tetragonal (P42/nmc) Hf0.5Zr0.5O2 with Ce on 12.5% of the cation sites, clamped to the polar phase's (111) plane at 0% biaxial strain, in its own lowest orientation, one quasi-random Hf14Zr14Ce4O64 cell
functional: r2SCAN+rVV10
remark: the tetragonal cell is distorted, and is tetragonal only on average
effective CN of Ce: 7.5